The (100) face of GeSe<sub>3</sub>Si (space group P2<sub>1</sub>/c) was studied in HSE06, as a correction to r²SCAN+rVV10, where its ionisation energy by HSE06 equals 4.91 eV and its electron affinity by HSE06 at the most stable face equals 3.40 eV.
The (0001) face of ordered InTe<sub>0.5</sub>Se<sub>0.5</sub> (space group P-6m2) was studied in HSE06, as a correction to r²SCAN+rVV10 (remark: from the mean of two unlike faces), where its ionisation energy by HSE06 equals 5.15 eV and its electron affinity by HSE06 at the most stable face equals 4.44 eV.
Within HSE06, as a correction to r²SCAN, the (111) surface of Ca2ZrO4 (space group Pbam) is found to have an ionisation energy by HSE06 of 6.00 eV and an electron affinity by HSE06 of 0.53 eV.
The (110) face of InLiTe<sub>2</sub> (space group I-42d) was studied in HSE06, as a correction to r²SCAN+rVV10, where its ionisation energy by HSE06 equals 6.01 eV and its electron affinity by HSE06 at the most stable face equals 3.54 eV.
Within HSE06, as a correction to r²SCAN+rVV10, the (010) face of Cs<sub>4</sub>O<sub>5</sub>Sb<sub>2</sub> (space group Cm) is found to have an ionisation energy by HSE06 of 5.31 eV and an electron affinity by HSE06 at the most stable face of 1.51 eV.
The (110) face of Cu<sub>2</sub>S<sub>3</sub>SiTeZn (space group Cm) was studied in HSE06, as a correction to r²SCAN+rVV10 (remark: from the mean of two faces 1.1 eV apart; a learned potential puts a cut that couldn't be used 0.06 J/m² lower), where its ionisation energy by HSE06 equals 5.38 eV and its electron affinity by HSE06 equals 3.50 eV.
The (114) face of AgIn<sub>3</sub>Sb<sub>2</sub>Te<sub>2</sub> (space group P-4m2) was studied in HSE06, as a correction to r²SCAN+rVV10, where its ionisation energy by HSE06 equals 4.98 eV and its electron affinity by HSE06 equals 4.37 eV.
Within HSE06, as a correction to r²SCAN+rVV10, the (0001) face of Bi<sub>2</sub>SrTe<sub>4</sub> (space group R-3m) is found to have an ionisation energy by HSE06 of 5.24 eV and an electron affinity by HSE06 at the most stable face of 4.28 eV.
Within HSE06, as a correction to r²SCAN+rVV10, the (11-20) face of AsGaSZn (space group R3m) (against: GaAs) is found to have an ionisation energy by HSE06 of 5.51 eV and an electron affinity by HSE06 of 3.47 eV.
Within HSE06, as a correction to r²SCAN, the (111) face of O<sub>6</sub>ScY<sub>3</sub> (space group Ia-3) (against: InP) is found to have an ionisation energy by HSE06 of 6.89 eV and an electron affinity by HSE06 of 1.53 eV.
Within HSE06, as a correction to r²SCAN+U+rVV10, the (100) face of Mn<sub>2</sub>O<sub>8</sub>Ti<sub>3</sub> (space group C2/m) (atoms: as cut) is found to have an ionisation energy by HSE06 of 3.44 eV and an electron affinity by HSE06 of 0.37 eV.
The (110) surface of inverse spinel NiFe2O4 (space group Imma) was studied in HSE06, as a correction to r²SCAN+U+rVV10, where its ionisation energy by HSE06 equals 6.32 eV and its electron affinity by HSE06 at the most stable face equals 3.74 eV.
Within HSE06, as a correction to r²SCAN+rVV10, the (010) face of Cu<sub>2</sub>KNbSe<sub>4</sub> (space group Ama2) is found to have an ionisation energy by HSE06 of 4.97 eV and an electron affinity by HSE06 at the most stable face of 2.75 eV.
Within HSE06, as a correction to r²SCAN+rVV10, the (001) surface of CuGa3As2Se2 (space group P-4m2) is found to have an ionisation energy by HSE06 of 5.22 eV and an electron affinity by HSE06 at the most stable face of 4.18 eV.
The (100) surface of Cs2NiAs2 (space group Cmcm) was studied in HSE06, as a correction to r²SCAN+rVV10, where its ionisation energy by HSE06 equals 3.03 eV and its electron affinity by HSE06 equals 1.50 eV.
The (110) face of B3 MgTe was studied in HSE06, as a correction to r²SCAN+rVV10, where its ionisation energy by HSE06 equals 6.37 eV and its electron affinity by HSE06 at the most stable face equals 3.03 eV.